Calculated properties

bare NiAl(110), surface Ni atom (bonded to 6 Al and 4 Ni, and to C of the adsorbate; 0.1 Å below the adsorbate-free surface's top heavy atom; one of 2 alike) beside reacted GaMe3 (split into C2H6Ga (on Ni) and CH3 (on Al and Ni)), coverage 1.08 per nm²
functional: r2SCAN+rVV10
remark: other products may be lower
minimum Ni–Al bond length: 2.42 Å
longest Ni-Al bond distance: 2.52 Å
Ni-Ni bond length (min): 2.70 Å
maximum bond distance r_max(Ni–Ni): 2.96 Å
Ni(surface)-C(adsorbate) bond distance: 2.24 Å